First-principles data

β-Si3N4(0001) surface terminated with 6.0 NH2 and 6.0 NH per nm², band of the N-H stretch of weakly hydrogen-bonded NH bonded to two Si (one mode per cell) at the reacting site before the step N-MoF5* + NH3 → N-MoF4(NH2)* + HF (earlier: MoF6 binds at N-H and loses F as HF; one surface proton had also moved), 1.5 nm² cell
functional: r2SCAN+rVV10
average length of the bonds undergoing the stretching vibration: 1.023 Å
Cartesian spring constant between the bonded atoms along the internuclear axis: 37.3 eV/Å²
H-bond contact distance between H and N: 2.21 Å

PtSi in Pnma, randomly placed interstitial O atoms, 3.0 per 100 lattice sites, atoms at rest, averaged over directions
functional: PBEsol + Kubo-Greenwood
remark: not checked against measurements; the perfect host distorts too; part may come from the host's own distortion; many defects may have changed form on relaxing
ρ_res: 112 uOhm cm
residual resistivity per unit defect concentration: 37 μΩ cm per % of sites

4H-SiC(0001), with one H on each top Si atom, surface C atom (bonded to 3 Si, and to O of the adsorbate; 0.5 Å below the adsorbate-free surface's top heavy atom) beside adsorbed atomic O, coverage 1.02 per nm²
functional: PBEsol ΔSCF on r2SCAN+rVV10 geometries
remark: at best metastable, as a reacted form is lower; a bond of the surface opens
C 1s binding energy (referenced to the vacuum level of the adsorbate-free surface, calibrated to one measured line): 289.57 eV
carbon 1s core-electron binding energy shift (ΔCEBE) from the same level in the substrate: 1.41 eV

CO/Ir(211) adsorption system
functional: detailed balance with unit sticking on rev-vdW-DF2
remark: this method missed its lab check on binding energies
log10 of the thermal desorption rate constant k_des in s⁻¹ at 200 °C: -9.7
log10 of the thermal desorption rate constant k_des in s⁻¹ at 300 °C: -5.3
log10 of the thermal desorption rate constant k_des in s⁻¹ at 400 °C: -2.3

clean Si(001)-(2×1) apart from the reaction site, reaction SiH3* → SiH2* + H* (decomposition of an adsorbed fragment; the group's H moves to a surface Si atom that is bonded to its site, and its Si atom bonds to a surface Si atom that is bonded to its site) at neighbouring atoms of two dimers in one row (Si-SiH3 and Si-H), 2.36 nm² cell
functional: r2SCAN+rVV10
remark: a state with two lone dangling bonds may have a lower, spin-polarized form
H-Si bond length of the newly formed bond in the product: 1.50 Å
r(Si-Si), bond formed, in the product geometry: 2.34 Å

HCl-induced splitting of GeF3-OGe(OH)3 (GeO2 model cluster) at its Ge–O bond under aqueous conditions, 3 further explicit waters, etchant at 1 mol/L, its parts already together, associative path
functional: ωB97M-V/SMD//B3LYP-D4
remark: this method missed its lab check; in ωB97M-V/SMD it lies below a neighboring minimum, so is no barrier from that side
G_rel of the 3rd TS (H transfer, T = 25 °C, zero at separated reactants): -41.0 kJ mol⁻¹

ZnInGaO4 in R3m, No. 160, Ga-site Cr (CrGa), ordered model, charge +1, 2 unpaired electrons, no free-carrier scattering, 1e20 defects/cm³, averaged over directions
functional: PBEsol (partly with r2SCAN force constants) + T-matrix and Boltzmann transport
remark: the same calculation in r2SCAN missed its lab check on dopants that give free carriers; the defect's scattering is probably a little low; leaves out scattering by the defect's spin or reorientation; the real, disordered material conducts heat much less well
200 K lattice thermal conductivity: 38.3 W/m-K
400 K lattice thermal conductivity: 15.7 W/m-K
600 K lattice thermal conductivity: 9.81 W/m-K

unsupported 6-cation-layer (011) slab cleaved from ferroelectric o-ZrO2 (Pca21), polar axis c, 1×2 cell, with 1 × (O²⁻ added on the positive face and O²⁻ taken off on the negative face) per 76 Å² cell
functional: r2SCAN on r2SCAN+rVV10 geometries
remark: not checked against measurements; rough, as the bare film leaves this phase
energy change relative to the bare film per pair of surface charges added (negative = favorable): 2.762 eV

Si-transfer step from adsorbed SiCH3 to the Cu(111) surface, SiCH3* → CH3* + Si*
functional: harmonic transition-state theory on RPBE//rev-vdW-DF2
lg(k_fwd/s⁻¹) at 200 °C: -5.8
lg(k_fwd/s⁻¹) at 300 °C: -2.5
lg(k_fwd/s⁻¹) at 400 °C: -0.2
log10 of the reverse rate coefficient in s⁻¹ per surface site at 300 °C, for unit coverages of the reacting species: 10.6

elementary step Mo(PF2)2(PF3)2* + * → Mo(PF2)2(PF3)* + PF3* on Mo(110)
functional: r2SCAN+rVV10//rev-vdW-DF2
remark: this method puts whole depositions too far uphill; a ligand is bound by another atom than usual
surface reaction energy ΔE, each adsorbate in its own cell: -0.53 eV

N-doped Pca2₁ HfO2 with N substituting on 9.38% of the anion sublattice and compensating O vacancies on 4.69% of O sites, stress-free, Hf32O55N6 cell
functional: r²SCAN
mean static dielectric constant at fixed strain: 24.0
εaa(0) at fixed strain, a being the long axis: 20.9
static dielectric constant along b at fixed strain: 23.3
εcc(0) at fixed strain, c being the polar axis: 27.8

gallium- and lanthanum-codoped wurtzite AlN, with 8.33% and 8.33% of cation sites occupied, respectively, stress-free, one quasi-random Al40Ga4La4N48 cell
functional: r2SCAN+rVV10
mean in-plane Born effective charge of Al (plane normal to c): 2.58 e
mean transverse (Born) effective charge Z*T of Al for displacement and polarization along c: 2.73 e
mean in-plane Born effective charge of Ga (plane normal to c): 2.62 e
mean transverse (Born) effective charge Z*T of Ga for displacement and polarization along c: 2.76 e
mean in-plane Born effective charge of La (plane normal to c): 3.81 e
mean transverse (Born) effective charge Z*T of La for displacement and polarization along c: 3.76 e

the aqueous equilibrium [Pb(H2O)6]²⁺ ⇌ [Pb(OH)(H2O)4]⁺ + H2O + H⁺
functional: LC-ωPBE-D3(BJ)/SMD//B3LYP-D4 with no outer waters and a literature proton hydration energy
remark: the same calculation in ωB97M-V/SMD missed its lab check; the method's mean absolute error on like measurements is 4.1 log units
dissociation constant (pKa, 25 °C): 7.3

clean W(110), ordered monolayer of the thiol C6H6S (R-SH → RS* + ½ H2, R = phenyl)
functional: r2SCAN+rVV10 on rev-vdW-DF2 geometries
remark: not checked against measurements; a small difference, which magnifies errors
ΔE_rxn per additional molecule for a coverage change from 3.54 to 4.04 nm⁻² (exothermic if negative): -2.4 eV
ΔE_rxn per additional molecule for a coverage change from 4.04 to 4.72 nm⁻² (exothermic if negative): -2.8 eV

gaseous OsO2, name: osmium dioxide
functional: ωB97M-V//ωB97X-D3(BJ)
Os(5d) character of the attached electron's orbital at the anion's equilibrium geometry: 93 %
O(2p) character of the attached electron's orbital at the anion's equilibrium geometry: 6 %
root-mean-square (RMS) radius of the orbital occupied by the extra electron in the geometry-optimized anion: 1.2 Å

a parallel bilayer of MoSe2 in AbA BcB stacking, under a vertical pressure of 8 GPa, sites lettered from the bottom, anions in capitals
functional: r2SCAN+rVV10
remark: not checked against measurements
VBM at Γ relative to the vacuum level above: -4.925 eV
projected weight of the highest-energy valence band state on layer 1 from the bottom: 46 %
projected weight of the highest-energy valence band state on layer 2 from the bottom: 54 %
CB edge position (K point) vs. top vacuum level: -4.211 eV
fraction of the CBM probability density in layer 1 from the bottom: 100 %
fraction of the CBM probability density in layer 2 from the bottom: 0.00 %